We ran ωB97X-D3(BJ) on the gas-phase reaction MoCl5 + cyclo[OSiH2OSiH2OSiH2OSiH2] → Mo(OSiH2OSiH2OSiH2OSiH2Cl)Cl4 (second reactant: a molecular model of a siloxane ring of four Si; surface modeled: silica) (remark: the new group bends back onto the metal, which a surface may not allow) and found that its d(Mo–Cl) of the broken bond in the product is 5.10 angstrom. When the transition state of the gas-phase protolysis MoCp2Cl2 + N2H4 → Mo(NH2NH)Cp2Cl + HCl (step 1 of 2 on the singlet surface) is calculated with ωB97X-D3(BJ), the Mo–Cl separation for the bond that undergoes scission in the reaction is 3.04 angstrom, the Mayer bond order of the reaction's scissile Mo–Cl bond is 0.46, the H–N separation for the bond that undergoes scission in the reaction is 1.01 angstrom, the Mayer bond order of the reaction's scissile H–N bond is 0.96, the r(Mo–N) for the bond made in the reaction is 2.95 angstrom and the Mo–N Mayer BO (bond made in the reaction) is 0.20. We ran ωB97X-D3(BJ) on the gas-phase formation of MoO$_2$ClI and SiCl$_3$I from MoO$_2$I$_2$ and SiCl$_4$ via ligand exchange and found that its r(Mo–Cl) for the bond formed in the first product is 2.24 angstrom, its MBO of the newly formed Mo–Cl bond in product 1 is 1.00, its Hirshfeld atomic charge of molybdenum in product 1 is 0.82 e, its new Si–I bond length in the second product is 2.39 angstrom, its Mayer bond order between the newly bonded Si and I atoms in the second product is 1.24 and its net charge on Si in the second product from Hirshfeld population analysis is 0.29 e.